Sc2HfPt3SnSb2 (I-4m2) / r²SCAN+rVV10 / G-modulus: 65 GPa / Young modulus: 168 GPa
GaNi3Sb (P-6m2, no. 187) / r²SCAN+rVV10 / G-modulus: 72 GPa / Young modulus: 190 GPa